Computed values

Ga5P3As2 (space group C2), +2.25% shear strain between [010] and [001]; HSE06 hybrid DFT; mean distance to the nearest neighbour 2.380 Å; shortest distance from As to its first shell of neighbours 2.440 Å; longest distance from As to its first shell of neighbours 2.464 Å
Li7TaO6 (space group R3), +1.5% shear strain between [11-20] and [1-100]; HSE06 hybrid DFT; mean distance to the nearest neighbour 1.915 Å; shortest distance from Ta to its first shell of neighbours 1.977 Å; longest distance from Ta to its first shell of neighbours 2.026 Å
HgGaCl4 (space group P-1), +2.4% uniaxial strain along [100], other dimensions held; HSE06+D3; mean distance to the nearest neighbour 2.238 Å; shortest distance from Hg to its first shell of neighbours 2.497 Å; longest distance from Hg to its first shell of neighbours 2.574 Å
Y3GeC (space group Pm-3m), on the lattice of Y3SnC; r2SCAN meta-GGA; mean distance to the nearest neighbour 2.646 Å; mean distance from the Ge site to its 12 nearest neighbours 3.455 Å
SnPtS2Se2 (space group Pm), on the lattice of TiPtS2Se2; rev-vdW-DF2; mean distance to the nearest neighbour 2.476 Å; mean distance from the Sn site to its 6 nearest neighbours 2.633 Å
LaTiNO2 (space group I212121), +3% biaxial strain in the (001) plane, other dimensions held; r2SCAN meta-GGA; mean distance to the nearest neighbour 2.128 Å; shortest distance from N to its first shell of neighbours 1.973 Å; longest distance from N to its first shell of neighbours 1.973 Å
tantalum disulfide (TaS2) (space group R-3m), +2% uniaxial strain along [0001], other dimensions held; r2SCAN+D3(BJ); mean distance to the nearest neighbour 2.467 Å; shortest distance from S to its first shell of neighbours 2.466 Å; longest distance from S to its first shell of neighbours 2.467 Å
In5GeS4 (space group I4/m), on the lattice of Sc5GeS4; r2SCAN meta-GGA; mean distance to the nearest neighbour 2.600 Å; mean distance from the In site to its 6 nearest neighbours 2.644 Å
monoclinic copper germanium sulfide, -3% biaxial strain in the (100) plane, other dimensions held; HSE06 hybrid DFT; mean distance to the nearest neighbour 2.210 Å; shortest distance from Ge to its first shell of neighbours 2.162 Å; longest distance from Ge to its first shell of neighbours 2.287 Å
La2ScNi9 (space group R-3m), on the lattice of La2YNi9; r2SCAN meta-GGA; mean distance to the nearest neighbour 2.537 Å; mean distance from the Sc site to its 20 nearest neighbours 3.082 Å
V3WCN2 (space group Imm2), on the lattice of Nb3WCN2; r2SCAN meta-GGA; mean distance to the nearest neighbour 2.071 Å; mean distance from the V site to its first shell of neighbours 2.163 Å
Sb4SSe5 (space group C2/m), -3.6% biaxial strain in the (001) plane, other dimensions held; r2SCAN meta-GGA; mean distance to the nearest neighbour 2.650 Å; shortest distance from Se to its first shell of neighbours 2.580 Å; longest distance from Se to its first shell of neighbours 3.301 Å
KSrCO3F (space group P-6m2), -3% biaxial strain in the (0001) plane, other dimensions held; DFT (PBEsol); mean distance to the nearest neighbour 1.819 Å; shortest distance from F to its first shell of neighbours 2.347 Å; longest distance from F to its first shell of neighbours 2.347 Å
Y2Ni2Zn (space group Immm), +1.5% shear strain between [100] and [010]; r2SCAN meta-GGA; mean distance to the nearest neighbour 2.614 Å; shortest distance from Y to its first shell of neighbours 2.806 Å; longest distance from Y to its first shell of neighbours 3.514 Å
CsS3Br (space group R3m), on the lattice of CsS3Cl; DFT (PBEsol); mean distance to the nearest neighbour 2.545 Å
R-Nb2O5 (space group C2/m), +1.5% biaxial strain in the (100) plane, other dimensions held; HSE06 hybrid DFT; mean distance to the nearest neighbour 1.846 Å; shortest distance from O to its first shell of neighbours 1.748 Å; longest distance from O to its first shell of neighbours 2.179 Å